Simulation summary

Q: What does PBEsol give for Fe (Im$\bar{3}$m) (under (110)[1$\bar{1}$1] shear, all other stress components relaxed)?
A: The magnetic moment (per 1-atom cell, at 0% shear strain) is 2.1 μB, the magnetic moment (per 1-atom cell, at 1.4% shear strain) is 2.1 μB, the magnetic moment (per 1-atom cell, at 3.5% shear strain) is 2.1 μB, the magnetic moment (per 1-atom cell, at 7% shear strain) is 2.11 μB, the magnetic moment (per 1-atom cell, at 10.5% shear strain) is 2.13 μB and the magnetic moment (per 1-atom cell, at 14% shear strain) is 2.16 μB.